Calculated properties

| Compound | Case | Theory | Remark | Thermochemical threshold energy at 0 K [eV] |
|---|---|---|---|---|
| the gas-phase dissociative electron attachment e⁻ + In(hmds) → In + hmds⁻ | hmds: bis(trimethylsilyl)amido | r²SCAN-D4//ωB97X-D3(BJ) | not checked against measurements | 0.91 |
| gas-phase ion-pair formation e⁻ + OH → O⁻ + H⁺ + e⁻ | - | B2GP-PLYP-D3(BJ)//ωB97X-D3(BJ) | not checked against measurements | 16.47 |
| O⁺ + Ba + 2e⁻ channel in the electron ionization of gas-phase BaO | - | r²SCAN-D4//ωB97X-D3(BJ) | not checked against measurements | 19.90 |
| gas-phase dissociative ionization e⁻ + SnMe3(NHMe) → SnMe3 + NHMe⁺ (rearranged) + 2 e⁻ | - | PBE0-D3(BJ)//ωB97X-D3(BJ) | not checked against measurements | 8.92 |